Calculated properties

[HISS+SOC] Ti3C2Ge in P63/mmc, -0.8% biaxial strain in the (0001) plane: calculated band-gap energy = 0.00 eV [measured: unstrained Ti3C2Ge (MAX phase, P63/mmc): band gap = 0 eV (a metal, no gap)]